Simulation summary

alpha-quartz silica, (C_O–C_O) defect complex, charge 0, atom: C with 1 C at 1.39 Å and 2 Si at 1.87 to 1.89 Å, part of the defect; PBEsol ΔSCF on r²SCAN geometries (remark: such values missed their lab check); C 1s binding energy minus that of carbon substituting for silicon in charge state 0: -7.46 eV